Computed values

r²SCAN run on Sc3Fe8Al in P3m1 finished: net moment = 0.0 μB/atom